Calculated properties

[linear response in r2SCAN] AlB2 [P6/mmm], spin-orbit: if heavy: electron-phonon interaction constant λ = 0.48
[r2SCAN] Gd3Al5O12 [Ia-3d]: density ρ = 5.98 g/cm3, formation energy with respect to competing phases = -7 meV/atom, cohesive energy = 6.72 eV/atom [expt.: density 5.95 g/cm³ (garnet)]
[r2SCAN+rVV10] Na2S4SnZn [Pc]: formation enthalpy = -0.98 eV/atom
[perturbation theory (r2SCAN)] Ag2CdSiTe4 [I-42m], temperature: 300, bands: hse06, carriers: holes, doping: 19: ion-clamped dielectric constant passed to AMSET = 9.4
[r2SCAN] HoAl3 [R-3m] (remark: 4f moments left out): magnetization M = 0.00 Bohr magnetons per atom
[the Bethe-Salpeter equation (on r2SCAN's bands)] BrF24In4KP4 [I4], gap: G0W0: E_b^BSE (lowest singlet exciton) = 1.576 eV, energy of the first bright exciton relative to the lowest singlet exciton = 0.000 meV, energy of the first non-dark singlet exciton relative to the lowest singlet = 0.000 meV, total oscillator strength f_tot of the first bright exciton = 2.71 per nm³, f_osc (first bright exciton, optimal polarization) = 8.1 per nm³, singlet–triplet energy gap ΔE_ST = 1220.6 meV
[r2SCAN+rVV10] Ag2NOF7 [P1], (21-2) surface: E_surf = 0.22 J m⁻²
[r2SCAN+U] Ba2CuO6W [I4/mmm], temperature: 300 (remark: without scattering by spins): maximum directional κ_L at 300 K from the r2SCAN+U phonon Boltzmann transport equation = 5.89 W/(m K), average lattice thermal conductivity of the isotopically pure crystal at 300 K (BTE, r2SCAN+U) = 5.06 W/(m K), r2SCAN+U phonon thermal conductivity in the a direction at 300 K from Boltzmann transport theory = 5.89 W/(m K), lattice contribution to the thermal conductivity along b at 300 K (Peierls–Boltzmann equation, r2SCAN with a Hubbard U correction) = 5.89 W/(m K), lattice thermal conductivity along the c axis at 300 K (BTE, r2SCAN+U) = 3.35 W/(m K)
[Boltzmann transport with scattering in proportion to the density of states (r2SCAN's bands fitted to HSE06's, with spin-orbit coupling)] full-Heusler AlFe2Ta, temperature: 600, bands: hse06, doping: 21: Seebeck coefficient α with DOS-proportional scattering at an n-type doping level of 10²¹ cm⁻³ and 600 K = 41 uV/K, p-type Seebeck coefficient S (p = 10²¹ cm⁻³, T = 600 K, τ⁻¹ ∝ DOS) = 11 uV/K
[HSE06] Bi2O3 [Pa-3]: computed lowest direct bandgap = 3.78 eV [expt.: Bi2O3 (β, tetragonal, P-421c): band gap 2.58 eV]
[r2SCAN+rVV10] PbSnTe2 [R-3m]: density ρ = 7.31 g/cm3, cohesive energy = 3.28 eV/atom
[r2SCAN+U] BaCu14O8 [Pban]: r2SCAN+U phonon thermal conductivity in the a direction at 300 K from Boltzmann transport theory = 1.41 W/(m K), lattice contribution to the thermal conductivity along b at 300 K (Peierls–Boltzmann equation, r2SCAN with a Hubbard U correction) = 1.28 W/(m K), lattice thermal conductivity along the c axis at 300 K (BTE, r2SCAN+U) = 0.65 W/(m K), maximum directional κ_L at 300 K from the r2SCAN+U phonon Boltzmann transport equation = 1.41 W/(m K), mean free path at which the normalized cumulative κ_ph reaches 0.5 at 300 K in r²SCAN+U BTE calculations = 4.5 nm, average lattice thermal conductivity of the isotopically pure crystal at 300 K (BTE, r2SCAN+U) = 1.13 W/(m K)
[r2SCAN+rVV10] ClInS3Sb2Se [P2/m]: formation enthalpy = -0.57 eV/atom
[Boltzmann equation in r2SCAN] Mg3O4Zn [Pm-3m], temperature: 300: isotropic average of the lattice thermal conductivity tensor at 300 K (Boltzmann transport, r2SCAN meta-GGA) = 22.72 W/(m K), minimum over directions of the r2SCAN lattice thermal conductivity (LTC) at 300 K = 22.7 W/(m K), κ_L,max/κ_L,min at 300 K (r2SCAN, BTE) = 1.00, average relative linewidth ⟨Γ/ω⟩ at 300 K from the r2SCAN phonon Boltzmann equation = 1.52 %, coherence fraction κ_C/(κ_P + κ_C) at 300 K from r2SCAN BTE calculations = 2.75 %
[r2SCAN+rVV10] Mg2RhSb [F-43m]: density ρ = 6.41 g/cm3, formation energy with respect to competing phases = 277 meV/atom, cohesive energy = 3.34 eV/atom, density of states at the Fermi level = 0.20 per eV per atom
[G0W0 with the Bethe-Salpeter equation (from r2SCAN)] Cl4CsGa2LiS2 [P1]: G0W0-BSE energy of the first direct exciton = 4.85 eV, computed exciton binding energy included in the optical gap = 1.17 eV
[r2SCAN+rVV10] La8O3Sn4 [Pmm2] (remark: the magnetic order is undecided): largest local moment = 0.07 Bohr magnetons, magnetization = 0.02 T, Fermi-level spin polarization magnitude = 33 %
[r2SCAN] CuMn3N4 [I4/mmm]: formation enthalpy = -0.27 eV/atom
[r2SCANh] AlIn2P3 [P3m1]: computed lowest direct bandgap = 2.20 eV, computed band gap including spin-orbit coupling = 2.17 eV, density ρ = 4.07 g/cm3, formation energy with respect to competing phases = 28 meV/atom
[r2SCAN] Hg3Li8Mg4P8Zn [Pm]: atomic volume = 17.7 Å³ per atom
[r2SCAN's bands fitted to HSE06's (with spin-orbit coupling)] Ag2O3Pd [R32], temperature: 900, bands: hse06, doping: 19: band gap (+) or band overlap (−) of the band structure used, in HSE06 with SOC = 1.29 eV
[r2SCAN+rVV10] CuFPSr [P4/nmm]: density ρ = 4.95 g/cm3, formation energy with respect to competing phases = 35 meV/atom, cohesive energy = 4.63 eV/atom, density of states at the Fermi level = 0.32 per eV per atom
[r2SCAN+rVV10] AsKSr2 [R-3m]: bulk modulus K = 11 GPa
[r2SCAN+U] NiO4Pb2 [P4_122]: magnetization M = 0.00 Bohr magnetons per atom